First-principles data

Q: What does LDA give for A15 V3Si (Pm-3n, cubic)?
A: The density of states within about 0.2 eV of the Fermi energy is 1.548 states/eV per atom.

Q: What does GGA-PBEsol give for A-type Sm2O3?
A: The density of states within about 0.2 eV of the Fermi energy is 2.497 states/eV per atom, the spin polarisation near the Fermi level is 100 % and the maximum local spin moment is 5.017 Bohr magnetons.

Q: What does PBE+rVV10L give for Ru3Co (Imm2) (-1.5% uniaxial strain along [010])?
A: The density of states within about 0.2 eV of the Fermi energy is 1.038 states/eV per atom, the average band velocity magnitude at EF is 3.920 10⁵ m/s, the spin polarisation near the Fermi level is 2.99 %, the maximum local spin moment is 0.654 Bohr magnetons, the energy difference ΔE with respect to the unstrained lattice is 4.689 meV per atom and the σ (uniaxial, tension positive) is -7.671 GPa.

Q: What does GGA-PBEsol give for Mo3WN4 (Fmm2, orthorhombic) (uniaxial ε_[010] = +1.6%, ε⊥ = 0)?
A: The density of states within about 0.2 eV of the Fermi energy is 0.563 states/eV per atom, the energy difference ΔE with respect to the unstrained lattice is 4.853 meV per atom and the σ (uniaxial, tension positive) is 9.782 GPa.

Q: What does r²SCAN give for Pt2SbAs (P-6m2, hexagonal) (biaxially strained by +2% in the (0001) plane, cell otherwise fixed) (remark: doubtful: the average over energy may be far from the value at the Fermi level itself, and can even change the other way)?
A: The density of states within about 0.2 eV of the Fermi energy is 0.449 states/eV per atom.

Task: estimate the r²SCAN result for CdSbSnI (Pmmn, orthorhombic).
Answer: density of states within about 0.2 eV of the Fermi energy 0.335 states/eV per atom

Task: estimate the GGA-PBEsol result for Pd2ThSi2 (I4/mmm, tetragonal) (+2.4% biaxial strain parallel to (001)).
Answer: density of states within about 0.2 eV of the Fermi energy 0.432 states/eV per atom, energy difference ΔE with respect to the unstrained lattice 11.21 meV per atom and avg. in-plane stress (+ = tension) 4.171 GPa

Task: estimate the r²SCAN result for NiPtW2 (Pmmm, orthorhombic).
Answer: density of states within about 0.2 eV of the Fermi energy 0.743 states/eV per atom, average band velocity magnitude at EF 3.769 10⁵ m/s, VRH shear modulus G 96.26 GPa, Young's modulus (Voigt–Reuss–Hill average) 260.5 GPa, isotropic Poisson ratio (VRH) 0.353 and isotropic aggregate VP 4.848 km/s